Simulation summary

NiCo3Cr8S16 (R3m) by r2SCAN meta-GGA -> electron mass (in the ab plane) 5.9 m_e
La2NiO3F2 (Cccm) by r²SCAN+U shifted to the HSE06 gap -> refractive index at long wavelengths 1.94, electronic permittivity 3.77, refractive index at 589 nm 1.98, birefringence at long wavelengths 0.028, birefringence at 589 nm 0.034, Abbe number 41
C12H8CoN2O6 (C2/c) by r²SCAN+rVV10 -> mean Bader charge (N) -0.74 e, mean Bader charge (H) 0.14 e, mean Bader charge (Co) 1.43 e, mean Bader charge (C) 0.44 e, mean Bader charge (O) -1.05 e
Ag2F3 (R-3c) by r2SCAN meta-GGA -> mean Bader charge (Ag) 1.03 e, mean Bader charge (F) -0.69 e
Rb3V2Cl9 (P6_3/mmc) by r²SCAN+U+rVV10 shifted to the HSE06 gap -> computed onset above band gap 0.31 eV, onset of direct absorption at 10 per μm 4.16 eV, direct absorption at 589 nm 0.00 per μm, efficiency of an ideal solar cell 0.5 μm thick by direct absorption 6.5 %
Na3Mg2WO6 (C2/m) by r²SCAN+U -> sizes of spin moments (with spin-orbit coupling, W) 0.42 μB
LiCuO (I4/mmm) by HSE06 hybrid DFT -> computed least direct gap 2.99 eV, computed band gap with spin-orbit coupling 2.28 eV
Sr3Al2WO9 (P-3m1) by r2SCAN meta-GGA -> hole mass (in the ab plane) 1.1 m_e, hole mass (along c) 7.6 m_e